{"compound": "NbPt2Ni", "space_group": "I4/mmm", "method": "PET-OMat-S (machine-learned potential)", "elastic stiffness coefficient c44 [GPa]": 116.2, "ν (Hill average)": 0.321, "longitudinal sound velocity v_l (polycrystalline) [km/s]": 4.860, "transverse acoustic velocity v_T in polycrystalline form [km/s]": 2.494, "Debye characteristic temperature from elastic data [K]": 338.4}